Computed values

r²SCAN+rVV10 run on LiCu2 in Fd-3m finished: density = 5.63 g/cc, formation energy with respect to competing phases = -3 meV atom⁻¹, cohesive energy (E_coh) = 3.30 eV per atom, DOS at the Fermi level = 0.32 per eV per atom
r²SCAN run on AcCuGa6 in P4/mmm finished: density = 7.66 g/cc, formation energy with respect to competing phases = -14 meV atom⁻¹, cohesive energy (E_coh) = 3.47 eV per atom, DOS at the Fermi level = 0.20 per eV per atom
r²SCAN+U run on Sc3MoO6 in R-3 finished: density = 4.50 g/cc, formation energy with respect to competing phases = 18 meV atom⁻¹
r²SCAN run on Cu2WO4 in P-1 finished: density = 7.10 g/cc, formation energy with respect to competing phases = 54 meV atom⁻¹, cohesive energy (E_coh) = 5.36 eV per atom